DFT results

Calculations on a vacancy on Al's site in zinc-blende AlP (space group F-43m) (charge -3) with r²SCAN (remark: a lower structure may have been missed; this charge state may not be the stable one) yield a phosphorus–vacancy separation for the 4 closest phosphorus atoms of 2.23 Å.